Computed values

According to r2SCAN+rVV10, the etch step (*Ge)SiF3 + HF(g) + H2O(g) → *GeH + H2O(g) + SiF4(g) (HF breaking the last Si-Ge back bond, with H2O as the proton's relay; once the site has reacted with 2 HF) on Si0.5Ge0.5(100) (2×1) reconstruction with one H on each atom of the dimers (bonded neighbors of one Si in the initial state: F (1.58 Å), F (1.59 Å), F (1.59 Å), Ge (2.37 Å), lateral cell area 1.22 nm²) (remark: one random arrangement of the alloy) has a length of the new Ge-H bond in the product of 1.53 Å.